Simulation summary

Ag3Al7, (110) film, about 12 Å thick ({551} on the underlying cubic axes), with In for the outermost Al; r²SCAN; work function Φ 4.05 eV
Sr2Au3Ag in Cm, (010) surface, 9.4 Å film; HSE06; work function Φ 3.29 eV
tetragonal Si2Ta2V(100) in P4/mbm, thickness t = 12.9 Å; N12; work function Φ 4.18 eV
Zr5Te4 in I4/m, (001) surface, 7.6 Å film; HSE06; work function Φ 3.60 eV
westerveldite (AsFe), (001) face, thickness t = 11.8 Å; PBEsol (remark: not the ground state); work function Φ 4.84 eV
CaCu2Al in R-3m, (10-10) surface, 12.1 Å film; r2SCAN+D3(BJ); work function Φ 3.63 eV
monoclinic Mo2Pt5Rh2(100) in C2/m, thickness t = 4.1 Å; r²SCAN; work function Φ 5.05 eV
MnS5F in P1, sheet, 1 layer; LDA (remark: doubtful); work function Φ 5.49 eV
Mn2Fe3 in C2/m, (100) surface, 5.7 Å film; PBEsol; work function Φ 4.14 eV
RbCuF3 in I4/mcm, (100) surface, 8.8 Å film; r2SCAN+SOC; work function Φ 6.03 eV
tetragonal Au2Sn(110) in I4/mmm, thickness t = 13.1 Å; LDA; work function Φ 4.71 eV
orthorhombic AlLaMgNi(110) in Cmc21, thickness t = 11.9 Å; r²SCAN; work function Φ 4.09 eV
tetragonal PtRuW2(100) in I4/mmm, thickness t = 5.8 Å; HSE06; work function Φ 4.66 eV
MgSc2Fe in P4/mmm, (110) surface, 11.0 Å film; r²SCAN; work function Φ 3.70 eV
tetragonal Ni3Sc2Y(110) in P4/mmm, thickness t = 6.8 Å; r²SCAN; work function Φ 3.43 eV
HfMoO4 in Cmmm, (100) surface, 6.7 Å film; r²SCAN; work function Φ 5.05 eV
tetragonal Cu2Pt3W(101) in P4/mmm, thickness t = 5.4 Å; LDA; work function Φ 5.43 eV
hexagonal BiC2GeHf4(11-20) in P-6m2, thickness t = 8.3 Å; PBEsol; work function Φ 3.89 eV
orthorhombic Co3FeGe(001) in Cmcm, thickness t = 7.9 Å; r²SCAN; work function Φ 4.70 eV
MoSe4Ti, substitutional arsenic impurity at the selenium site (next to 1 Mo and 2 Ti) in a sheet, doped with 4.17% arsenic; r²SCAN; work function Φ 5.69 eV
La2Fe2Al2C in C2/m, (010) surface, 4.2 Å film; BEEF-vdW; work function Φ 3.51 eV
Sc2IrAl in P4/mmm, (110) surface, 11.6 Å film; r²SCAN; work function Φ 4.05 eV
YbAu2Si2, (100) film, about 11 Å thick; HSE06; work function Φ 4.46 eV
monoclinic AtC2Ca2(010) in C2/c, thickness t = 8.5 Å; SG4; work function Φ 2.28 eV
orthorhombic Mn(001) in Cmcm, thickness t = 13.1 Å; BEEF-vdW (remark: doubtful); work function Φ 4.97 eV; vs observed: Mn (bcc): work function 4.1 eV
tetragonal Co2PdSi2(100) in P4/mbm, thickness t = 6.6 Å; r2SCAN+rVV10; work function Φ 4.96 eV
zircon-type CrO4Pr(100), thickness t = 7.2 Å; PBEsol; work function Φ 4.55 eV
tetragonal RhV2W(110) in P4/mmm, thickness t = 6.4 Å; PBEsol; work function Φ 4.77 eV
PdNiSb in F-43m, (110) surface, 10.4 Å film; LDA; work function Φ 5.00 eV
tetragonal NbRu4Ti3(110) in P4/mmm, thickness t = 8.7 Å; PBEsol; work function Φ 4.61 eV
alpha-O4Sr2V(001) in I4/mmm, thickness t = 12.6 Å; rev-vdW-DF2; work function Φ 2.08 eV
orthorhombic IrPdSi2(010) in Pmc21, thickness t = 12.1 Å; PBEsol (remark: doubtful); work function Φ 4.39 eV